Calculated properties

| Formula | System | Method | Remark | FM slab spin moment difference, coated minus uncoated [μB per molecule] |
|---|---|---|---|---|
| clean Co(0001) single-crystal surface | ordered monolayer of the phosphonic acid C2H7O3P (R-PO(OH)2 → RPO3H* + ½ H2, R = ethyl), 1-molecule cell, 4.76 molecules/nm² | r2SCAN+rVV10 on rev-vdW-DF2 geometries | not checked against measurements; uncertain by about 0.2 μB | 0.3 |